Simulation summary

At the ωB97M-V//ωB97X-D3(BJ) level, the gas-phase dissociative ionization e⁻ + GaCl3(PMe3) → GaCl2(PMe3) + Cl⁺ + 2 e⁻ (remark: not checked against measurements) shows a thermochemical threshold energy at 0 K of 17.47 eV.
According to CCSD(T)//ωB97X-D3(BJ), the gas-phase dissociative ionization e⁻ + AlMe(OAc) → Al(OAc) + CH3⁺ + 2 e⁻ (remark: not checked against measurements) has a thermochemical threshold energy at 0 K of 11.64 eV.
According to r2SCAN-D4//ωB97X-D3(BJ), the Mo(CO)₂ + H⁺ + 2e⁻ channel in the electron ionization of gas-phase MoH(CO)₂ (remark: not checked against measurements; a ground state's spin is unsure) has a thermochemical threshold energy at 0 K of 16.39 eV.
According to B2GP-PLYP-D3(BJ)//ωB97X-D3(BJ), the gas-phase dissociative electron attachment e⁻ + MoCl(NCMe)2 → Mo(NCMe)2 + Cl⁻ (NCMe: acetonitrile) (remark: not checked against measurements) has a thermochemical threshold energy at 0 K of 0.94 eV.
At the ωB97M-V//ωB97X-D3(BJ) level, I⁻ production by DEA to gas-phase PbI₂ with PbI as the neutral fragment (remark: not checked against measurements) shows a thermochemical threshold energy at 0 K of -0.75 eV.
At the ωB97M-V//ωB97X-D3(BJ) level, the gas-phase dissociative ionization e⁻ + Me2S → SMe⁺ + CH3 + 2 e⁻ (parent molecule: dimethyl sulfide) (remark: not checked against measurements) shows a thermochemical threshold energy at 0 K of 12.31 eV.
At the CCSD(T)//ωB97X-D3(BJ) level, the gas-phase dissociative ionization e⁻ + BEt3 → BEt2 + C2H5⁺ + 2 e⁻ (remark: not checked against measurements) shows a thermochemical threshold energy at 0 K of 12.35 eV.
At the PBE0-D3(BJ)//ωB97X-D3(BJ) level, the gas-phase DI channel e⁻ + WCl₃Br → 2e⁻ + WCl₃⁺ + Br (remark: not checked against measurements; a ground state's spin is unsure) shows a thermochemical threshold energy at 0 K of 11.48 eV.
At the ωB97M-V//ωB97X-D3(BJ) level, the gas-phase dissociative electron attachment e⁻ + YH(NHMe)2 → YH(NHMe) + NHMe⁻ (remark: not checked against measurements) shows a thermochemical threshold energy at 0 K of 3.58 eV.
According to r2SCAN-D4//ωB97X-D3(BJ), the gas-phase dissociative ionization e⁻ + Se(OMe)2 → Se(OMe) + OCH3⁺ (rearranged) + 2 e⁻ (remark: not checked against measurements) has a thermochemical threshold energy at 0 K of 9.68 eV.
At the B2GP-PLYP-D3(BJ)//ωB97X-D3(BJ) level, the gas-phase dissociative ionization e⁻ + Ge(allyl)Me3 → GeMe3⁺ + allyl + 2 e⁻ (remark: not checked against measurements) shows a thermochemical threshold energy at 0 K of 9.07 eV.
At the CCSD(T)//ωB97X-D3(BJ) level, the gas-phase dissociative electron attachment e⁻ + Te(SMe)2 → Te(SMe)⁻ + SMe (remark: not checked against measurements) shows a thermochemical threshold energy at 0 K of 0.15 eV.
According to ωB97M-V//ωB97X-D3(BJ), the gas-phase ion-pair formation e⁻ + Ta(NtBu)(NEt2)2 → Ta(NtBu)(NEt2)⁻ + NEt2⁺ (rearranged) + e⁻ (remark: not checked against measurements) has a thermochemical threshold energy at 0 K of 8.36 eV.
At the PBE0-D3(BJ)//ωB97X-D3(BJ) level, the gas-phase dissociative ionization e⁻ + GaMe(hfac) → GaMe + hfac⁺ (rearranged) + 2 e⁻ (hfac: hexafluoroacetylacetonato) (remark: not checked against measurements) shows a thermochemical threshold energy at 0 K of 13.44 eV.
At the PBE0-D3(BJ)//ωB97X-D3(BJ) level, the gas-phase dissociative ionization e⁻ + ZnH(SMe) → Zn(SMe)⁺ + H + 2 e⁻ (remark: not checked against measurements) shows a thermochemical threshold energy at 0 K of 10.95 eV.
According to ωB97M-V//ωB97X-D3(BJ), Cl⁻ production by DEA to gas-phase BOCl₂ with BOCl as the neutral fragment (remark: not checked against measurements) has a thermochemical threshold energy at 0 K of -2.48 eV.
At the r2SCAN-D4//ωB97X-D3(BJ) level, the gas-phase dissociative ionization e⁻ + Zr(NMe2)(OH)2 → Zr(OH)2⁺ + NMe2 + 2 e⁻ (remark: not checked against measurements) shows a thermochemical threshold energy at 0 K of 9.97 eV.
According to CCSD(T)//ωB97X-D3(BJ), the gas-phase dissociative electron attachment e⁻ + HfEtCl → HfCl + C2H5⁻ (remark: not checked against measurements; the spin-orbit correction may lower a closed shell slightly too much) has a thermochemical threshold energy at 0 K of 3.15 eV.
At the B2GP-PLYP-D3(BJ)//ωB97X-D3(BJ) level, SbF₃⁻ formation by electron attachment to gas-phase SbF₄ with loss of a neutral fluorine atom (remark: not checked against measurements) shows a thermochemical threshold energy at 0 K of 0.63 eV.
At the CCSD(T)//ωB97X-D3(BJ) level, the gas-phase DI channel e⁻ + ZrOF → 2e⁻ + ZrF⁺ + O (remark: not checked against measurements) shows a thermochemical threshold energy at 0 K of 14.55 eV.
At the PBE0-D3(BJ)//ωB97X-D3(BJ) level, the gas-phase dissociative electron attachment e⁻ + NHEt → CH2=NH + CH3⁻ (parent molecule: ethylaminyl radical) (remark: not checked against measurements) shows a thermochemical threshold energy at 0 K of 1.14 eV.
According to ωB97M-V//ωB97X-D3(BJ), the gas-phase dissociative electron attachment e⁻ + tBuBr → tBu + Br⁻ (parent molecule: tert-butyl bromide) (remark: not checked against measurements) has a thermochemical threshold energy at 0 K of -0.34 eV.
According to ωB97M-V//ωB97X-D3(BJ), the gas-phase dissociative electron attachment e⁻ + SnMe(NH2)3 → Sn(NH2)3 + CH3⁻ (remark: not checked against measurements) has a thermochemical threshold energy at 0 K of 2.76 eV.
At the CCSD(T)//ωB97X-D3(BJ) level, the AlH₂(CO) + H⁺ + 2e⁻ channel in the electron ionization of gas-phase AlH₃(CO) (remark: not checked against measurements) shows a thermochemical threshold energy at 0 K of 16.90 eV.
At the ωB97M-V//ωB97X-D3(BJ) level, the gas-phase dissociative ionization e⁻ + AlMe2(OSiMe3) → AlMe2 + OSiMe3⁺ (rearranged) + 2 e⁻ (remark: not checked against measurements) shows a thermochemical threshold energy at 0 K of 11.88 eV.
According to PBE0-D3(BJ)//ωB97X-D3(BJ), the gas-phase dipolar dissociation e⁻ + Mo(CO)₂(NH₃) → Mo(CO)(NH₃)⁻ + CO⁺ + e⁻ (remark: not checked against measurements; the double hybrid and the other functionals disagree; a ground state's spin is unsure) has a thermochemical threshold energy at 0 K of 15.37 eV.
At the r2SCAN-D4//ωB97X-D3(BJ) level, the ZnH⁺ + CF₃⁻ channel in the electron-impact ion-pair dissociation of gas-phase ZnH(CF₃) (remark: not checked against measurements) shows a thermochemical threshold energy at 0 K of 9.52 eV.
According to PBE0-D3(BJ)//ωB97X-D3(BJ), the gas-phase dissociative ionization e⁻ + V(NH2)2 → V(NH2) + NH2⁺ + 2 e⁻ (remark: not checked against measurements) has a thermochemical threshold energy at 0 K of 14.68 eV.
According to CCSD(T)//ωB97X-D3(BJ), O⁻ production by DEA to gas-phase ZrOCl with ZrCl as the neutral fragment (remark: not checked against measurements; some of this molecule's thresholds have a large triples correction; a ground state's spin is unsure) has a thermochemical threshold energy at 0 K of 6.69 eV.
At the r2SCAN-D4//ωB97X-D3(BJ) level, the gas-phase dissociative ionization e⁻ + HfBr(NMe2)2 → HfBr(NMe2)⁺ + NMe2 + 2 e⁻ (remark: not checked against measurements) shows a thermochemical threshold energy at 0 K of 10.29 eV.
At the PBE0-D3(BJ)//ωB97X-D3(BJ) level, H⁻ production by DEA to gas-phase MoH₅ with MoH₄ as the neutral fragment (remark: not checked against measurements) shows a thermochemical threshold energy at 0 K of 1.45 eV.
According to ωB97M-V//ωB97X-D3(BJ), VF₃⁻ formation by electron attachment to gas-phase VF₄ with loss of a neutral fluorine atom (remark: not checked against measurements; a structure keeps a stray imaginary mode) has a thermochemical threshold energy at 0 K of 2.73 eV.